With ωB97M-V//ωB97X-D3(BJ), we obtain for formation of the SbH$_2$⁻ product ion from gas-phase SbH$_2$(SH)⁻ by SH loss (remark: not checked against measurements) a dissociation energy D_0 of 1.65 eV.
Calculations on the etch step (*Si)SiH2Cl + H2O(g) → *SiH + SiH2Cl(OH)(g) (H2O breaking the last Si-Si back bond) on Si(111) covered by 1 ML H (one per top Si atom) (surface unit cell of 1.15 nm²) with RPBE//r2SCAN+rVV10 (remark: not checked against measurements) yield a ΔE$_{ads}$ before reaction (negative if bound) of 0.03 eV, a net reaction energy including product desorption, relative to the separated reactants of -0.83 eV, an energy change from the separated reactants to the products as adsorbed, desorption not included of -0.68 eV and a reaction energy of the product desorption step of -0.15 eV.
With r2SCAN on r2SCAN+rVV10 geometries, we obtain for the adsorbed product of the step HfCl4 → HfCl3* + Cl* on bare (0001)-oriented slab of hexagonal La$_2$O$_3$ (areal coverage of 0.83 per square nanometer) (remark: the product may have lower forms) a vacuum-level shift upon adsorption (vs. the adsorbate-free surface) of 1.52 eV.
With rev-vdW-DF2, we obtain for the reaction cyclo[C(CHCH3)CHCHCHCHCH]* + O* → cyclo[C(CHCH2)CHCHCHCHCH]* + OH* on Mo(110) (remark: this method missed its lab check) an activation energy relative to the separately adsorbed reactants of 1.13 eV.
With scalar-relativistic r2SCAN, we obtain for an isolated pair of neutral V and Se atoms (lowest electronic state found, head-on collision, by centre-of-mass energy) (remark: not checked against measurements) a distance of closest approach at 300 eV of 0.784 Å, a distance of closest approach at 1000 eV of 0.543 Å and a distance of closest approach at 3000 eV of 0.381 Å.
With ωB97M-V//ωB97X-D3(BJ), we obtain for gaseous GeFBr2 (name: dibromofluorogermyl radical) (remark: not checked against measurements) an IE_v of 9.63 eV, an adiabatic ionization potential of 8.56 eV, an E(neutral) − E(anion) with both at the neutral equilibrium geometry of 3.00 eV, an adiabatic electron affinity (AEA) of 3.86 eV and a VDE (anion) of 4.39 eV.
With r2SCAN+rVV10, we obtain for the reaction Al-O + NH3 → Al-NH2 + H-O of one molecule with one Al-O bond in non-crystalline HfAl$_2$O$_5$ (local environment of one typical 1.79 Å bond: 4 O around the attacked Al, 1 Al and 2 Hf around the leaving O, whose remaining bonds make 120° and 128° with that bond) (remark: a learned potential made the glass; other bonds change too) a zero-point energy correction to the pre-reaction complex energy (relative to the free gas and the empty glass) of 0.18 eV.
With ωB97X-D3(BJ), we obtain for the vapor-phase oxidative addition (OA) step Pt(PF$_3$)$_3$ + Si$_2$H$_6$ → Pt(SiH$_3$)$_2$(PF$_3$)$_3$ a Hirshfeld charge of Pt in the first reactant of -0.03 e, a length of the Si-Si bond of the second reactant that undergoes reaction of 2.33 Å, a Si-Si Mayer bond order (reacting bond, second reactant) of 0.95 and a Hirshfeld charge of the reacting Si atom in the second reactant of 0.2 e.
With binary-encounter-Bethe (BEB) theory on Hartree-Fock orbitals with an ωB97M-V threshold, we obtain for gaseous TeCl(OEt) (name: chloro(ethoxo)tellurium) (remark: not checked against measurements) a σ$_{max}$ (total electron-impact ionization) of 14.3 Å² and an electron energy at the ionization cross section maximum of 71 eV.
With r2SCAN, we obtain for an O atom (bonded to 2 In and 1 Ga; 3.18 Å from the defect) at an O vacancy (charge 0; the missing O was bonded to 3 In and 1 Ga; nearest metals Ga at 1.5 Å, In at 1.8 Å, In at 2.4 Å, In at 3.3 Å and Ga at 3.3 Å) in amorphous In-Ga oxide (In:Ga = 3:1) (remark: not checked against measurements; a learned potential made the glass; with the core hole its sign may differ) an initial-state ΔBE(O 1s) vs. the O mean in the defect-free film of 0.23 eV and an initial-state O 1s core-level shift (CLS) from the same atom's binding energy in the pristine structure of -0.09 eV.
With PBEsol + Boltzmann transport with a constant relaxation time, we obtain for LiIrAl$_2$ in Fm-3m (r2SCAN-optimized geometry) (remark: the same calculation in r2SCAN missed its lab check on Hall coefficients for a constant mean free path) an ordinary Hall coefficient R$_0$ in the weak-field limit at 295 K (negative for electron-like carriers) of 0.731 ×10⁻¹⁰ m³/C.
Calculations on adsorbed CH$_3$ on the (111) surface of iridium (1.03 nm² surface supercell) with r2SCAN+rVV10//rev-vdW-DF2 (remark: at best metastable in rev-vdW-DF2; a forced packing, past saturation) yield an adsorption energy per adsorbate averaged over the adlayer, 13.6 per square nanometre, negative if bound of -0.86 eV.
With r2SCAN, we obtain for O interstitial in a TiN(001)/amorphous HfO$_2$/TiN(001) stack with 5.2 additional O per nm² (distance to the outermost electrode plane 1.8 Å, interface 2, sheet density 8.6×10¹³ cm⁻²) (remark: one site in one model; the defect moves or rebonds away from this site; includes a wider rearrangement of the stack; not checked against measurements) an E$_f$ at the electrode's E$_F$ (O$_2$ molecule reference) of -1.67 eV.
Calculations on the gas-phase reaction W(OEt)5 → WH(OEt)4 + MeCHO with ωB97M(2)//PBE0-D3(BJ) (remark: not checked against measurements; the saddle lies below the separated products) yield a ΔH‡ (298 K), one step of 163.4 kJ mol⁻¹.
Calculations on the reaction HF(g) → HF(surface, split or whole) on β-Si3N4(0001) with 6.0 NH2 and 6.0 NH per nm², after adsorbing 4.0 HF per nm² (1.50 nm² cell) with r2SCAN+rVV10 (remark: not checked against measurements) yield a coverage-averaged reaction energy, 0 → this coverage of -1.25 eV and an average reaction energy from 2.7 per nm² to this coverage of -1.32 eV.
Calculations on the gas-phase dissociative ionization e⁻ + iBu → iPr + CH2⁺ + 2 e⁻ (parent molecule: isobutyl radical) with r2SCAN-D4//ωB97X-D3(BJ) (remark: not checked against measurements) yield a thermochemical onset at 0 K of 14.41 eV.